Calculated properties

formula & symmetry & method & refractive index at long wavelengths & electronic permittivity & refractive index at 589 nm & birefringence at long wavelengths & birefringence at 589 nm & onset of direct absorption at 1 per μm [eV] \\
\hline
Rb2BO3 & No. 194 & r2SCAN shifted to the HSE06 gap & 1.70 & 2.89 & 2.57 & 0.318 & 1.503 & 2.14 \\